First-principles data

At the r2SCAN level, La1 Mo1 N3 [Ama2] shows a conduction-band effective mass along a of 0.31 m₀, a m<sub>e</sub>* along c of 0.63 m₀ and an electron effective mass along [010] of 0.93 m₀.

According to r2SCAN, RbVWO6 [P312] has a computed lowest direct bandgap including spin-orbit interaction of 2.23 eV.